Compound, Symmetry, System, Method, Remark, Formation enthalpy [eV/atom]
Bi₂Mn₃Zr₃, R32, spins ferromagnetic, AM05, doubtful: it includes the strain energy of another functional's geometry, 0.13